one HF molecule on free-standing monolayer h-BN with a triangular nine-atom hole (six B and three N) whose 9 rim atoms each carry one H, in its physisorption well on the way out by r²SCAN+rVV10 -> max. atomic displacement (sheet) 0.53 Å, net spin moment 0.00 Bohr magnetons
one H2O molecule on free-standing monolayer 1H-MoS2 with one Mo vacancy, in its physisorption well by r²SCAN+rVV10 -> max. atomic displacement (sheet) 0.02 Å, net spin moment 0.00 Bohr magnetons
one O2 molecule on free-standing single-layer graphene with one O-substituted nanopore (six C atoms of one ring removed, 6 edge C → O), in its physisorption well on the way in by r²SCAN+rVV10 -> max. atomic displacement (sheet) 0.01 Å, net spin moment 2 Bohr magnetons
single H2O molecule interacting with a perfect freestanding hexagonal SiO2 bilayer, in its physisorption well by r²SCAN+rVV10 -> max. atomic displacement (sheet) 0.05 Å, net spin moment 0.00 Bohr magnetons